Simulation summary

At the DFT (LDA) level, perovskite SrTiO₃ with 2 Sc substituting for Ti and 1 O vacancy per 4 formula units (Cm symmetry, lowest in energy of the configurations tested, zero-stress cell, axes apc ≤ bpc ≤ cpc, single domain at constant strain and 0 K) (remark: the same calculation in r2SCAN+rVV10 missed its lab check; the cell is polar, so this may be a frozen ferroelectric's response; omits the quantum motion that keeps real SrTiO3 non-polar) shows an average static permittivity ⟨εs⟩ of 30.2, a static dielectric constant along a of 28.5, a b-axis static dielectric constant of 31.5 and a static permittivity εc of 30.7. At the DFT (LDA) level, polar orthorhombic (Pca21) Hf0.5Zr0.5O2 with Ca on 3.12% of the cation sites and compensating vacancies on 1.56% of the O sites ((111) film at -2% biaxial strain, one quasi-random Zr16Hf15CaO63 cell) (remark: not checked against measurements) shows a mean static k value at fixed strain of 22.5, an εzz^S (static, z along the film normal) of 23.8, a one third of the trace of the optical dielectric tensor of 5.27, a low-frequency dielectric constant along [100], the long axis, at constant strain of 19.2, a static dielectric tensor component ε22 at constant strain of 23.3 and a low-frequency dielectric constant along [001], the polar axis, at constant strain of 24.9. At the DFT-PBEsol level, Y:HfO₂, monoclinic P21/c, with Y on 6.25% of cation sites, compensating V_O on 1.56% and uncompensated V_O on 3.12% of O sites (0 GPa, Hf₃₀Y₂O₆₁ quasirandom supercell, single configuration) (remark: not checked against measurements) shows a mean static k value at fixed strain of 18.6, a one third of the trace of the optical dielectric tensor of 5.35, an ε_min^S (static, smallest principal value) of 15.6, an intermediate principal clamped static permittivity ε^S of 19.3 and a largest principal static dielectric constant at fixed strain of 20.8. According to DFT-PBEsol, tetragonal P42/nmc HfO₂ with Si substituting 6.25% of the cations (lattice-matched to the polar phase's (111) plane under -2% biaxial strain, own minimum-energy orientation, cation disorder from a single Hf₃₀Si₂O₆₄ SQS) (remark: the same calculation in r2SCAN+rVV10 missed its lab check; the tetragonal cell is distorted, and is tetragonal only on average) has a mean static k value at fixed strain of 26.2, a static permittivity normal to the film at fixed strain, with its fourfold axis at about 55° to the film's normal of 22.5, an ε_min^S (static, smallest principal value) of 18.9, an intermediate principal clamped static permittivity ε^S of 23.2 and a largest principal static dielectric constant at fixed strain of 36.6.